DFT results

We ran r²SCAN on a (010)-oriented orthorhombic Pb₅Zr₂Ti₃O₁₅ surface in Pmm2 (outermost layer a half-occupied layer of PbO, subsurface ZrO₂, PbO and TiO₂, from the bulk band edges) and found that its ionization energy is 5.70 eV.
When the (100) surface of MgZrN2 in I41/amd (ending in MgZrN2 over MgZrN2, from the bulk band edges) is calculated with HSE, the ionization energy is 4.64 eV.
When the (110) surface of chalcopyrite CuAlS2 in I-42d (ending in CuAlS2 over CuAlS2, from the bulk band edges) is calculated with r²SCAN, the ionization energy is 5.60 eV.
We ran HSE on a (130)-oriented monoclinic BaZrGeO₅ surface in C2/c (outermost layer 2 O, subsurface O, from the bulk band edges) and found that its ionization energy is 7.50 eV.